First-principles data

Compound & Symmetry & Theory & Result & measured \\
\hline
CrF$_{3}$ & R-3c, #167 & r2SCAN+U+rVV10 & mass density 4.03 g/cm³ & density = 3.8 g/cm³ (288 to 298 K) \\
Co2AsS3 & P21 & r2SCAN & mass density 5.63 g/cm³; formation energy ΔE$_{cp}$ relative to the most competing phases 34 meV atom⁻¹; atomization energy per atom 3.97 eV/atom; electronic density of states at the Fermi level N(E$_{F}$) 0.23 per eV per atom & - \\
FeTl$_{2}$NaCl$_{6}$ & Fm-3m, #225 & r2SCAN+rVV10 & mass density 4.64 g/cm³; atomization energy per atom 3.26 eV/atom & - \\
CrBa$_{2}$S$_{4}$ & Cmcm, #63 & r2SCAN & mass density 3.60 g/cm³; atomization energy per atom 4.41 eV/atom & - \\